First-principles data

Crystal	Case	Theory	Effective coordination number of Ho	Mean bond length of Ho [Å]	Effective coordination number of Hf	Mean bond length of Hf [Å]	Effective coordination number of Zr	Mean bond length of Zr [Å]
Ho-doped tetragonal (P42/nmc) Hf$_{0.5}$Zr$_{0.5}$O$_{2}$ with Ho on 12.5% of cation sites and compensating vacancies on 3.12% of O sites	zero stress, one Hf$_{14}$Zr$_{14}$Ho$_{4}$O$_{62}$ special quasirandom structure (SQS)	r²SCAN+rVV10	7.8	2.325	6.6	2.133	6.9	2.161